calcium orthostannate (Ca₂SnO₄) in Pbam | B1WC | calculated largest gap near EF: 4.331 eV | calculated electronic gap between occupied and empty levels: 4.331 eV; vs experimental value: band gap 5.05 eV
CaCsSbCl₆ in P312 | HSE06 | calculated largest gap near EF: 4.426 eV | calculated electronic gap between occupied and empty levels: 4.426 eV
RbHgTlCl6 in P312, neutral Tl interstitial, 27-atom cell | HSE06 | calculated largest gap near EF: 2.653 eV | calculated electronic gap between occupied and empty levels: 0.000 eV
CdHgS2 in I-42d, In substituting for Cd, 1 in 8 | HSE06 | calculated largest gap near EF: 1.062 eV | calculated electronic gap between occupied and empty levels: 0.000 eV